DFT results

formula, space group, case, method, remark, result
AsCdPSi, "Cc, #9", "arsenic on the silicon site (As(Si)), under the most favorable growth conditions for the defect", r2SCAN with HSE06 band edges, -, midgap formation energy 1.14 eV
monoclinic HfO2, "P2_1/c, #14", complex of a niobium-for-hafnium substitution and a barium-for-hafnium substitution (Nb(Hf)–Ba(Hf)), PBE0, -, (−/2−) level relative to the valence band maximum 4.64 eV; (2−/3−) level relative to the valence band maximum 5.45 eV
zinc-blende AsB, -, "silicon hopping between interstitial positions, neutral charge state", CCSD(T) embedded in RPA+, "The region's orbitals weren't clearly set apart from the rest in both structures, so the two regions may not be alike; this method missed its lab check", Em (3D) 1.94 eV
monoclinic Ga2O3, -, complex of a magnesium-for-gallium substitution and a beryllium-for-gallium substitution (Mg(Ga)–Be(Ga)), hybrid DFT (HSE06), the host may rearrange around Be_Ga–Mg_Ga(+1), binding energy (energy released on pairing) for (Be(Ga)-Mg(Ga))[+] from Be(Ga)[+] + Mg(Ga)[0] 0.74 eV
YCuOSe, P4/nmm, "O vacancy, in the growth that favours it most", r2SCAN with HSE06 band edges, further charges may be stable, midgap formation energy 2.53 eV
B0.133Bi1.867Te3, "R-3m, #166", random alloy, r2SCAN+rVV10, "The cell didn't keep the structure that is given, since its atoms moved up to 1.2 Å from their sites, so its values are those of a distorted form", mean Bi–Te bond distance in the given structure 3.16 Å; mean B–Te bond distance in the given structure 3.21 Å
B6As, R-3m, "As vacancy, in the growth that favours it most", r2SCAN with HSE06 band edges, -, formation energy E_f of the defect with charge +2 for a Fermi level at the top of the valence band 3.04 eV; formation energy E_f of the defect with charge +1 for a Fermi level at the top of the valence band 2.89 eV; formation energy E_f of the defect with charge 0 for a Fermi level at the top of the valence band 4.50 eV; formation energy E_f of the defect with charge -1 for a Fermi level at the top of the valence band 7.17 eV; formation energy E_f of the defect with charge -2 for a Fermi level at the top of the valence band 10.13 eV
ordered Ga0.2Al0.8P, "Imm2, #44", gallium vacancy (V(Ga)), hybrid DFT (HSE06), -, (2−/3−) level relative to the valence band maximum 1.76 eV; (2−/3−) level's depth below the conduction band minimum 0.51 eV
BaTe, "P6_3/mmc, #194", "antimony-for-tellurium substitution (Sb(Te)), under the most favorable growth conditions for the defect", r2SCAN+rVV10 with HSE06 band edges, -, midgap formation energy 0.80 eV
wurtzite GaN, -, complex of interstitial hydrogen and a manganese-for-gallium substitution (H(i)–Mn(Ga)), hybrid DFT (HSE06), -, M_tot (q = +2) 3 μ_B; M_tot (q = +1) 4 μ_B; M_tot (q = 0) 5 μ_B
PRuS, "P2_1/c, #14", "fluorine-for-sulfur substitution (F(S)), under the most favorable growth conditions for the defect", r2SCAN with HSE06 band edges, -, formation energy E_f of the defect with charge +1 for a Fermi level at the top of the valence band 1.56 eV; formation energy E_f of the defect with charge 0 for a Fermi level at the top of the valence band 2.17 eV; formation energy E_f of the defect with charge -1 for a Fermi level at the top of the valence band 3.12 eV
Gd4Hf3O12, P-1, "(1-20) surface, ending in O over O, O and O", DFT (r2SCAN), -, occupied surface-state energy referenced to the valence band top 0.35 eV; depth of empty surface states below the conduction band minimum 0.41 eV; direction-averaged surface stress (tensile positive) 2.7 N/m
alpha-quartz O2Si, -, complex of a silicon vacancy and an arsenic-for-silicon substitution (V(Si)–As(Si)), DFT (r2SCAN), As_Si–v_Si(+1) may not be converged, (+/0) level relative to the valence band maximum 1.61 eV
spinel CdSc2Se4, -, nitrogen-for-selenium substitution (N(Se)), r2SCAN+rVV10 with HSE06 band edges, -, acceptor ionization energy (0/−) 0.04 eV; (0/−) level's depth below the conduction band minimum 1.31 eV
O2Ta (302) surface, "Pbca, #61", "outermost layer Ta0.25O0.5 (out of O2Ta), subsurface Ta0.75O1.5 (out of O2Ta) and O2Ta", DFT (r2SCAN), -, surface energy per unit area 1.8 J/m²
BeCuGaSe3 (010) surface, "Cm, #8", "outermost layer BeCuGaSe3, subsurface BeCuGaSe3, from the bulk band edges", DFT (r2SCAN), -, EA 3.8 eV
double perovskite Ba2O6TaY, "Fm-3m, #225", oxygen vacancy (V(O)), r2SCAN with HSE06 band edges, "further charges may be stable; The perfect crystal gains by a distortion that a defect or a carrier set off in another calculation, so it is probably unstable at 0 K, and these numbers are for the undistorted form", zero-phonon line for hole capture in charge state +1 3.34 eV; lattice relaxation energy for hole capture by the +1 charge state 1.08 eV; mean phonon energy Eph for capture of a hole by the +1 charge state 50 meV; lower bound to the Huang-Rhys S factor for hole capture at a centre in charge state +1 21.6; classical hole capture barrier from the configuration coordinate diagram (initial charge +1) 1.17 eV; PL band maximum ħω_max for radiative capture of a VBM hole in charge state +1 2.25 eV
HoB12, Fm-3m, "(110) surface, ending in half a plane of HoB2 over 5 B", DFT (r2SCAN), -, direction-averaged surface stress (tensile positive) 3.3 N/m
CrVO4-type O4PTi (110) surface, "Cmcm, #63", "outermost layer P, subsurface O, from the bulk band edges", r2SCAN+U, -, EA 4.0 eV
Zn2AlO2N, Cmc21, self-trapped hole, DFT (r2SCAN), -, self-trapping energy EST 0.30 eV; height of the level above the top of the valence band 0.98 eV; lattice deformation energy 0.68 eV; hopping activation energy Ea 0.11 eV
Cu2O5Sc2 (110) surface, "Pna2_1, #33", "outermost layer CuO, subsurface a half-occupied layer of Sc2O2 and ScO3, from the bulk band edges", DFT (r2SCAN), -, ionisation energy 4.8 eV
BaP2Pd2Sr (10-10) surface, "P-3m1, #164", "outermost layer P (out of PdP), subsurface Pd (out of PdP) and BaSr", DFT (r2SCAN), -, surface energy per unit area 1.1 J/m²
InNbO4, "C2/m, #12", "indium interstitial (In(i)), under the most favorable growth conditions for the defect", r2SCAN with HSE06 band edges, further charges may be stable, formation energy E_f of the defect with charge +3 for a Fermi level at the top of the valence band -7.84 eV; formation energy E_f of the defect with charge +2 for a Fermi level at the top of the valence band -4.71 eV; formation energy E_f of the defect with charge +1 for a Fermi level at the top of the valence band -2.34 eV
AuF4Li, "C2/c, #15", "chlorine-for-fluorine substitution (Cl(F)), 8f site at (0.13, 0.34, 0.18), most favorable growth conditions for the defect", r2SCAN with HSE06 band edges, -, midgap formation energy 0.97 eV